Simulation summary

Task: estimate the a collision-limit estimate on PBE0-D3(BJ) result for the gas-phase reaction SnH3(OMe) → SnH2(OMe) + H (remark: not checked against measurements).
Answer: upper-limit estimate of log10(k∞ / s⁻¹) at T = 200 °C -15.8, upper-limit estimate of log10(k∞ / s⁻¹) at T = 300 °C -10.0 and upper-limit estimate of log10(k∞ / s⁻¹) at T = 400 °C -6.0

Q: What does scalar-relativistic r2SCAN give for an isolated pair of neutral Mo and La atoms (lowest electronic state found)?
A: The ε_HOMO(R = 1.4 Å) is -4.12 eV, the ε_HOMO(R = 1.5 Å) is -3.42 eV, the ε_HOMO(R = 1.6 Å) is -2.93 eV, the ε_HOMO(R = 1.8 Å) is -2.36 eV, the ε_HOMO(R = 2 Å) is -3.10 eV and the ε_HOMO(R = 2.2 Å) is -3.33 eV.

Q: What does DFT-HSE06 give for the Σ13 (431)[-111] symmetric tilt grain boundary in diamond-cubic Ge (remark: not checked against measurements)?
A: The separation energy is 1.79 J/m^2.

Task: estimate the r2SCAN + T-matrix and Boltzmann transport result for substitutional niobium on the aluminum site (NbAl) in alpha-Al2O3 (R-3c) (charge state -1, 3 unpaired electrons, free-carrier scattering neglected, defect concentration 1 × 10²⁰ cm⁻³) (remark: this method missed its lab check on dopants that give free carriers; the defect's scattering is probably a little low; leaves out scattering by the defect's spin or reorientation).
Answer: 300 K lattice thermal conductivity k⊥c 28.1 W m⁻¹ K⁻¹ and lattice contribution to the thermal conductivity in the c direction at 300 K 28.6 W m⁻¹ K⁻¹

Q: What does ωB97M-V//ωB97X-D3(BJ) give for the gas-phase dissociation WBr5⁺ → WBr4 + Br⁺ (remark: not checked against measurements)?
A: The dissociation energy D_0 is 4.96 eV.

Task: estimate the one-shot HSE06 on r2SCAN+rVV10 orbitals and geometries result for an unsupported 5-cation-layer (111) slab cleaved from ferroelectric o-HfO2 (Pca21) (polar c axis, 2 NH substituting for O per face in a 45 Å² surface cell) (remark: this method missed its lab check; sensitive to the arrangement of H; the k-mesh can miss a band edge).
Answer: bulk-referenced ionization potential of the positively polarized surface 6.07 eV and bulk-based ionization potential (IP) of the negative polar face 7.56 eV

Q: What does LAK on r2SCAN geometries give for carbon-doped InAs (F-43m) with a dopant concentration of 2.8×10²⁰ atoms/cm³ (1.56% of the arsenic replaced) (periodically repeated neutral impurity, at the pure host's r2SCAN+rVV10 lattice constants, SOC not included) (remark: the same calculation in HSE06 missed its lab check)?
A: The computed shift in bandgap energy from the undoped to the doped crystal (host-like band edges) is -0.054 eV.

Task: estimate the harmonic transition-state theory on r2SCAN+rVV10//rev-vdW-DF2 result for transfer of the CF3C(O)CC(CF3)O ligand from adsorbed Cu(CF3C(O)CC(CF3)O) to the Cu(111) surface, giving Cu* and CF3C(O)CC(CF3)O* (remark: the same calculation in rev-vdW-DF2 missed its lab check on barriers).
Answer: 200 °C forward rate constant, log10(k/s⁻¹) 9.8, 300 °C forward rate constant, log10(k/s⁻¹) 10.2, 400 °C forward rate constant, log10(k/s⁻¹) 10.5 and common logarithm of the rate constant of the back reaction in s⁻¹ per site, at 300 °C and unit coverages 12.5

Task: estimate the DFT-HSE06 result for a C dangling bond with three Si neighbors and an added H atom near the 4H-SiC(0001)/Al2O3 interface (1.1 Å deep in 4H-SiC, interface 2, C-face (000-1) 4H-SiC/Al2O3) (remark: one site in one model).
Answer: M_tot (spin) for charge state 0 0.00 Bohr magnetons

Task: estimate the HSE06 on r2SCAN+rVV10 geometries result for Pca2₁ Hf0.5Zr0.5O2 with 6.25% Sb on cation sites, compensated by vacancies on 1.56% of O sites (stress-free, one Hf15Zr15Sb2O63 SQS, homogeneous ferroelectric reversal along the tetragonal-mediated path) (remark: the tetragonal structure is distorted).
Answer: computed band gap (at the transition state) 3.65 eV

Task: estimate the DFT (LDA) result for rock salt GaN with Mg on 2.08% of the cation sites and O on 2.08% of the anion sites (stress-free, one quasi-random Ga47MgN47O cell) (remark: the same calculation in r2SCAN+rVV10 missed its lab check).
Answer: energy relative to the wurtzite phase 840.1 meV per formula unit

Task: estimate the rev-vdW-DF2 result for parallel-stacked bilayer MoSe2 in AbA BcB registry (out-of-plane pressure of 2 GPa, stacking labeled bottom to top, anions in uppercase) (remark: not checked against measurements).
Answer: valence-band maximum (VBM) vs. vacuum above the slab -5.220 eV and conduction band minimum relative to the top vacuum level -4.218 eV

Task: estimate the ωB97M-V/SMD//B3LYP-D4 with no outer waters result for [Ni(CHO2)(H2O)5]+ in water (octahedral, triplet, ligand bound by 1 carboxyl O; ligand, in any protonation state: formate).
Answer: E_HOMO -10.245 eV, lowest virtual orbital energy εL (possibly a diffuse state) 0.496 eV, solvation free energy (continuum model) -356.2 kJ/mol and molecular dipole moment referenced to the center of mass 12.45 D

Q: What does HSE06-D3(BJ)//r2SCAN+rVV10 with a CCSD(T) cluster correction give for the reaction C2H4(g) → C2H4* (addition to dangling bonds; one C atom bonds to each site) at the two atoms of one dimer (bare Si and bare Si) on otherwise H-terminated Si(001)-(2×1) (periodic surface cell, 2.36 nm²) (remark: not checked against measurements)?
A: The adsorption energy prior to reaction, negative for binding is -0.50 eV and the reaction energy ΔE, separated reactants → product is -2.28 eV.

Q: What does optB88-vdW//rev-vdW-DF2 give for the reaction W(OH)* → W* + OH* on W(110) (remark: the same calculation in rev-vdW-DF2 missed its lab check)?
A: The ETS − EIS, with the adsorbed reactant as initial state is 0.85 eV.

Q: What does a mean-field microkinetic model on optB88-vdW//rev-vdW-DF2 (worse than guessing on published processes) give for an ABC thermal ALD process for Rh on Rh(211) (A = Rh(C2H4)2(acac), B = O3, C = H2) (doses: 10 Pa for 2 s then 100 Pa for 10 s then 100 Pa for 10 s, with 5 s purges, acac: acetylacetonate) (remark: this model missed its lab check; every site acts as a step edge in the model; the model has no sink for the precursor's carbon, so any that stays limits growth; saturation is unsure, as dense layers rebuild the surface; near this end, the cycles swing, perhaps falsely, and their mean is taken)?
A: The lower limit of the ALD temperature window (scanned from 50 to 400 °C) is 50 °C.

Q: What does DFT-PBEsol give for Al randomly substituted for Au in Al2Au (Fm-3m) (c = 5.8/100 per lattice site, or 17% relative to Au sites only)?
A: The calculated density is 6.74 g/cc and the ΔV/V0 vs. the defect-free crystal with equal site count (uncertainty ≥ 0.5 percentage points) is 1.0 %.

Q: What does DFT-r2SCAN give for an O atom (bonded to 1 In and 2 Zn at 1.86 to 2.00 Å) in a-InGaZnO4 (low density, 4.75 g/cc) (non-defective cell, melt-quench realization 6) (remark: such values missed their lab check; a learned potential made the glass)?
A: The ¹⁷O NMR quadrupolar coupling parameter C_Q is 4.71 MHz and the quadrupolar asymmetry is 0.77.

Q: What does DFT-HSE06 give for a vacancy of Ga next to interstitial H in zinc-blende GaAs (F-43m) (charge 0, spin 1, about Cs symmetry, nucleus: As with 4 Ga at 2.45 to 2.47 Å, 4.06 Å from the atom with the most spin, mean of 2 alike) (remark: the ground state is unsure)?
A: The arsenic-75 quadrupolar coupling constant CQ is 15.7 MHz, the η_EFG is 0.49, the local spin population from Voronoi analysis is 0.047 electrons, the s-orbital spin population in the atom's PAW sphere is 0.001 electrons and the local p-channel spin population (PAW-sphere projection) is 0.028 electrons.

Task: estimate the PBE0-D3(BJ)//ωB97X-D3(BJ) result for the gas-phase dissociative ionization e⁻ + SiMe2Br2 → SiMeBr2 + CH3⁺ + 2 e⁻ (remark: not checked against measurements).
Answer: thermochemical onset at 0 K 13.74 eV

Task: estimate the RPBE ΔSCF on r2SCAN+rVV10 geometries result for an N atom (bonded to 2 H and N, and to Ru of the surface) of intact adsorbed N2H4 on Ru(0001)-(1×1)-H with H in all fcc hollows (surface coverage 0.99 nm⁻²).
Answer: N 1s XPS peak position on a Fermi-referenced binding-energy scale calibrated with one measured line 400.35 eV

Task: estimate the transition-state theory on r2SCAN+rVV10 result for the reaction Si-H + HF → Si-F + H2 of one molecule with one Si-H bond in a-SiC:H with 42 at.% H (modeled as Si40C44H60) (one representative 1.51 Å bond, attacked Si coordinated by 1 H and 3 C, leaving H by 1 Si) (remark: not checked against measurements; the glass is a bond-switching model; no tunnelling or back reaction).
Answer: log10(A/s⁻¹) at 900 °C (ZPE term included in A) 12.1

Q: What does r2SCAN on r2SCAN+rVV10 geometries give for the reaction Si-O + HF → Si-F + H-O of one molecule with one Si-O bond in MgSiO3 with an amorphous structure (for one 1.64 Å Si–O bond chosen for a low-energy transition state, attacked Si bonded to 4 O, leaving O bonded to 1 Si and 2 Mg at 125° and 141° to that bond) (remark: the same calculation in r2SCAN+rVV10 missed its lab check on reaction energies; a learned potential made the glass; other bonds change too; the search is unsure in glasses with a metal; the molecule splits at another bond first)?
A: The energy change on reaction, starting from the free gas and the gas-free glass (negative when favoured) is -0.94 eV.

Task: estimate the ωB97M-V//ωB97X-D3(BJ) result for the gas-phase dissociation AlMe2(OtBu)⁺ → AlMe(OtBu)⁺ + CH3 (remark: not checked against measurements).
Answer: dissociation energy D_0 0.79 eV

Q: What does rev-vdW-DF2 give for epitaxial Zn strained to the in-plane lattice of Nb(100) (remark: the same calculation in r2SCAN+rVV10 missed its lab check on wetting)?
A: The differential formation energy per atom of monolayer 1, unstrained bulk metal reference (wetting if negative) is -0.80 eV, the layer-resolved formation energy per atom, ML 2, relative to unstrained bulk metal is -0.04 eV, the layer-resolved formation energy per atom, ML 3, relative to unstrained bulk metal is -0.02 eV, the first-monolayer wetting energy per unit area relative to the bulk metal (negative = wetting) is -1.19 J/m^2, the energy released per atom on forming the first monolayer from free gas-phase atoms (positive if exothermic) is 1.91 eV and the energy per atom to bury the first monolayer beneath the top substrate layer is 1.25 eV.

Task: estimate the r2SCAN + Kubo-Greenwood on PBEsol geometries result for Al randomly substituted for Sc in Al3Sc (Pm-3m) (12% of Sc sites, equivalent to 2.9 per 100 total lattice sites, no thermal vibrations, isotropic average) (remark: not checked against measurements).
Answer: residual resistivity ρ0 29.5 μΩ cm and residual resistivity per unit defect concentration 10 μΩ cm per % of sites

Task: estimate the r2SCAN on r2SCAN+rVV10 geometries result for a free-standing (110) film of 8 cation layers cut from tetragonal (P42/nmc) Hf0.5Zr0.5O2 (indexed on a 3.6 × 3.6 × 5.2 Å cell, Hf and Zr in alternate planes, in-plane lattice relaxed, with areas as cut, bare) (remark: not checked against measurements).
Answer: specific surface energy (mean of both faces) 1.74 J/m^2, ΔE vs. bulk monoclinic (P21/c) 471.0 meV per cation, bulk energy difference ΔE, parent phase minus monoclinic (P21/c) phase 114.1 meV per cation and magnitude of the vacuum-level step across the film 0.01 eV

Task: estimate the HISS result for interstitial H in non-crystalline Ga-Zn oxide of metal ratio Ga:Zn = 1:1 (simulation cell of 162 atoms, sample ID 5) (remark: a learned potential made the glass; not checked against measurements).
Answer: charge transition level ε(+1/-1) below the CBM using the lowest-energy site of each charge state (-1 state restricted to the hydride) 0.14 eV and defect level +1/-1 below EC (positive = below the CBM), with each charge state at its minimum-energy site 0.25 eV

Q: What does ωB97X-D3(BJ) give for the abstraction reaction RhCl3 + H → RhCl2 + HCl in the gas phase (remark: a ground state's spin is unsure)?
A: The ΔSr(T = 298 K, P = 1 bar) is 29.6 J/(mol K) and the ΣZPE(products) − ΣZPE(reactants) is 13.8 kJ/mol.

Task: estimate the PBEsol + dilute-defect thermodynamics result for Al3Pd2 (P-3m1) (Pd-rich by 0.2 at.%) (remark: the same calculation in r2SCAN missed its lab check on diffusion in compounds; a lower path may exist).
Answer: total effective activation energy Q for diffusion perpendicular to the c axis by the Al antisite/vacancy defect pair at 300 °C, sum of formation and migration terms 4.38 eV, total effective activation energy Q for diffusion perpendicular to the c axis by the Pd antisite/vacancy defect pair at 300 °C, sum of formation and migration terms 4.28 eV and Q2V,eff (⟂ c, 300 °C), E_f,2V + Em,2V 4.13 eV

Q: What does r2SCAN+rVV10 give for an unsupported 7-cation-layer (100) slab cleaved from ferroelectric o-ZrO2 (Pca21) (polar axis along c, clean surfaces) (remark: not checked against measurements)?
A: The cation Bader charge averaged over cation layer 1 on both sides (layer 1 = outermost) is 2.60 e, the cation Bader charge averaged over cation layer 2 on both sides (layer 1 = outermost) is 2.67 e, the cation Bader charge averaged over cation layer 3 on both sides (layer 1 = outermost) is 2.68 e and the cation Bader charge averaged over cation layer 4 on both sides (layer 1 = outermost) is 2.68 e.

Q: What does DLPNO-CCSD(T)/CBS//B3LYP-D4 plus ωB97M-V/SMD solvation give for the reaction HF + Si(GeH3)2(SiH3)(SiH2OH) → SiH2F(OH) + SiH(GeH3)2(SiH3) in aqueous solution (un-ionized molecules at 1 M in pure water, without explicit solvation) (remark: checked against only a few measurements; the continuum hydrates HF too weakly)?
A: The reaction Gibbs energy ΔrG at 25 °C is -132.5 kJ/mol.